crystal	system	functional	remark	standard Gibbs energy change at 25 °C [kJ/mol]
the aqueous conversion of [Cu(CHN4)(H2O)2] (T-shaped, singlet, ligand bound by 1 ring N) to [Cu(CHN4)(H2O)] (linear, singlet, ligand bound by 1 ring N)	balanced by liquid water; ligand, in any protonation state: tetrazolate	ωB97M-V/SMD//B3LYP-D4 with 12 explicit outer waters and a learned potential's vibrations	not checked against measurements; unsure by about 10 kJ/mol	8.0
the aqueous conversion of [HfF3(OH)2(H2O)]⁻ (octahedral, singlet) to [HfF3(OH)2(H2O)2]⁻ (pentagonal bipyramidal, singlet)	balanced by liquid water	r2SCAN-D4/SMD//B3LYP-D4 with no outer waters	not checked against measurements	27.0
aqueous conversion of [In(C3H7NO2)(OH)(H2O)4]²⁺ (octahedral, singlet, ligand bound by 1 carboxyl O, protonated at amine N) to [In(C3H6NO2)(H2O)4]²⁺ (octahedral, singlet, ligand bound by 1 amine N and 1 carboxyl O)	balanced by liquid water; ligand, in any protonation state: β-alaninate	LC-ωPBE-D3(BJ)/SMD//B3LYP-D4 with no outer waters	not checked against measurements	-8.5
aqueous conversion of C6H9NO6 (singlet, protonated at amine N and carboxyl O ×2) to C6H9NO6 (singlet, closed by a hydrogen bond from an acidic OH to another of its oxygens, protonated at carboxyl O ×3)	ligand, in any protonation state: nitrilotriacetate	ωB97M-V/SMD//B3LYP-D4 with 12 explicit outer waters and a learned potential's vibrations	not checked against measurements; unsure by about 10 kJ/mol; a structure keeps a stray imaginary mode	10.0
aqueous conversion of [Zn(C2H6O7P2)(H2O)4] (octahedral, singlet, ligand bound by 2 phosphoryl O, protonated at alcohol O and phosphoryl O ×2) to [Zn(C2H6O7P2)(H2O)4] (trigonal bipyramidal, singlet, ligand bound by 1 phosphoryl O, protonated at alcohol O and phosphoryl O ×2)	ligand, in any protonation state: 1-hydroxyethane-1,1-diphosphonate	ωB97M-V/SMD//B3LYP-D4 with 12 explicit outer waters and a learned potential's vibrations	not checked against measurements; unsure by about 10 kJ/mol	8.0
the aqueous conversion of [NbO2(OH)3]²⁻ (distorted trigonal bipyramidal, singlet) to [NbO3(OH)]²⁻ (tetrahedral, singlet)	balanced by liquid water	LC-ωPBE-D3(BJ)/SMD//B3LYP-D4 with no outer waters	not checked against measurements	14.2
aqueous conversion of [Cu(C3H4N2)(H2O)3]⁺ (roughly seesaw, singlet, ligand bound by 1 ring N, protonated at ring N) to [Cu(C3H4N2)(H2O)2]⁺ (T-shaped, singlet, ligand bound by 1 ring N, protonated at ring N)	balanced by liquid water; ligand, in any protonation state: pyrazole	LC-ωPBE-D3(BJ)/SMD//B3LYP-D4 with no outer waters	not checked against measurements	-12.0
aqueous conversion of [Mn(C2O4)(H2O)4] (octahedral, sextet, ligand bound by 2 carboxyl O) to [Mn(C2O4)(H2O)3] (trigonal bipyramidal, sextet, ligand bound by 2 carboxyl O)	balanced by liquid water; ligand, in any protonation state: oxalate	r2SCAN-D4/SMD//B3LYP-D4 with no outer waters	not checked against measurements	12.8
aqueous conversion of [Zn(CH2N5)2(H2O)4] (octahedral, singlet, ligand bound by 2 ring N) to [Zn(CH2N5)2(H2O)2] (tetrahedral, singlet, ligand bound by 2 ring N)	balanced by liquid water; ligand, in any protonation state: 5-aminotetrazolate	LC-ωPBE-D3(BJ)/SMD//B3LYP-D4 with no outer waters	not checked against measurements	-18.9
the aqueous conversion of [Ti(C6H7O7)(OH)(H2O)3]²⁺ (distorted octahedral, singlet, ligand bound by 1 alcohol O and 1 carboxyl O, protonated at carboxyl O ×3) to [Ti(C6H7O7)(OH)(H2O)4]²⁺ (octahedral, singlet, ligand bound by 1 alcohol O, protonated at carboxyl O ×3)	balanced by liquid water; ligand, in any protonation state: citrate	r2SCAN-D4/SMD//B3LYP-D4 with no outer waters	not checked against measurements	32.7
aqueous conversion of [Ce(C2H5NO2)(OH)(H2O)5]³⁺ (distorted dodecahedral, singlet, ligand bound by 2 carboxyl O, protonated at amine N) to [Ce(C2H5NO2)(OH)(H2O)6]³⁺ (dodecahedral, singlet, ligand bound by 1 carboxyl O, protonated at amine N)	balanced by liquid water; ligand, in any protonation state: glycinate	r2SCAN-D4/SMD//B3LYP-D4 with no outer waters	not checked against measurements	8.3
aqueous conversion of [Sb(HPO4)(OH)2(H2O)]⁻ (seesaw, singlet, ligand bound by 1 phosphoryl O, protonated at phosphoryl O) to [Sb(HPO4)(OH)2]⁻ (trigonal pyramidal, singlet, ligand bound by 1 phosphoryl O, protonated at phosphoryl O)	balanced by liquid water; ligand, in any protonation state: phosphate	LC-ωPBE-D3(BJ)/SMD//B3LYP-D4 with no outer waters	not checked against measurements	-8.6
aqueous conversion of [CoF3(OH)(H2O)2]⁻ (octahedral, singlet) to [CoF3(OH)(H2O)]⁻ (trigonal bipyramidal, quintet)	H₂O(l) used to balance the equation	PBE0-D3(BJ)/SMD//B3LYP-D4 with no outer waters	not checked against measurements; a species may have a lower form	-67.2
the aqueous conversion of [Ru(H2P2O7)(H2O)5]⁺ (octahedral, doublet, ligand bound by 1 phosphoryl O, protonated at phosphoryl O ×2) to [Ru(H2P2O7)(H2O)4]⁺ (octahedral, doublet, ligand bound by 2 phosphoryl O, protonated at phosphoryl O ×2)	balanced by liquid water; ligand, in any protonation state: pyrophosphate	r2SCAN-D4/SMD//B3LYP-D4 with no outer waters	not checked against measurements	-11.0
aqueous conversion of [Co(C2H2N3)(H2O)5]⁺ (octahedral, quartet, ligand bound by 1 ring N) to [Co(C2H2N3)(H2O)4]⁺ (trigonal bipyramidal, quartet, ligand bound by 1 ring N)	balanced by liquid water; ligand, in any protonation state: 1,2,4-triazole	PBE0-D3(BJ)/SMD//B3LYP-D4 with no outer waters	not checked against measurements	9.3
the aqueous conversion of [Cu(C2H4N4)(H2O)2]⁺ (T-shaped, singlet, ligand bound by 1 ring N, protonated at ring N) to [Cu(C2H4N4)(H2O)]⁺ (linear, singlet, ligand bound by 1 ring N, protonated at ring N)	balanced by liquid water; ligand, in any protonation state: 3-amino-1,2,4-triazole	r2SCAN-D4/SMD//B3LYP-D4 with no outer waters	not checked against measurements	-0.1